DFT results

Within ωB97X-D3(BJ), the gas-phase protolysis SiHF2CH3 + HF → SiHF3 + CH4 is found to have a distance between the newly bonded Si and F atoms in the first product of 1.58 Å, a Mayer's bond order for the new silicon-fluorine bond in the first-listed product of 1.16, a charge on Si in the first product from Hirshfeld population analysis of 0.61 e, an interatomic distance R(H-C) of the newly created bond in the second product of 1.10 Å and a second-product Mayer bond order for the newly created H–C bond of 1.00. the TS of the protolysis SiF(NH₂)₃(g) + NH₃(g) → Si(NH₂)₄(g) + HF(g) (singlet pathway) was studied in ωB97X-D3(BJ), where its Si-F distance (breaking bond) equals 2.31 Å, its MBO(Si–F) for the breaking bond equals 0.30, its H-N distance (breaking bond) equals 1.12 Å, its MBO(H–N) for the breaking bond equals 0.71, its incipient Si–N bond distance equals 1.86 Å and its Mayer bond order of the forming Si-N bond equals 0.81.